DFT results

SrCaNi₄ [F4̄3m] was studied in DFT (r2SCAN) (remark: the magnetic order is undecided), where its magnetic moment equals 0.11 Bohr magnetons per atom.
Zr30In5CBi18 [P-31m] was studied in DFT (r2SCAN), where its volume per atom equals 22.9 Å³/atom.
Within DFT (r2SCAN), Li2SrCaAl6N8 [P42/m] is found to have a r2SCAN-calculated ε_inf of 4.59.
Within the study of doping limits (r2SCAN, against HSE06's band edges), Si₃O₆S [P2₁] is found to have a lowest Fermi level attainable by p-type doping, referenced to the VBM of -0.73 eV and an n-type doping limit below the CBM of 0.47 eV.
Nb₃CN₄ [P4₂/n] was studied in DFT (r2SCAN), where its formation enthalpy equals -0.48 eV/atom.
Within DFT (r2SCAN), NaLi5Ga7AlSb2Te12 [P1] is found to have a mass per unit volume of 4.59 g/cm3, an E_compound − E_competing phases of 20 meV per atom and an atomisation energy per atom of 2.98 eV/atom.
Within DFT (r2SCAN), Ti2RuCu2 [I4/mmm] is found to have a volume per atom of 13.6 Å³/atom.
KHTe₂O₆F₂ [P1̄] was studied in r2SCAN+rVV10, where its bulk modulus B equals 32 GPa.
Ti2FePd [Fm-3m] was studied in DFT (r2SCAN), where its calculated E_gap equals 0.00 eV.
Within r2SCAN+rVV10, PbCdZn4BeIn8Se20 [P1] is found to have a volume per atom of 26.5 Å³/atom.
Rb₂CdZnH₂Te₂ [Pmc2₁] was studied in r2SCAN+rVV10, where its volume per atom equals 28.0 Å³/atom.
Bi₁₀Ge₄O₂₃ [P1] was studied in DFT (r2SCAN), where its calculated E_gap equals 2.57 eV.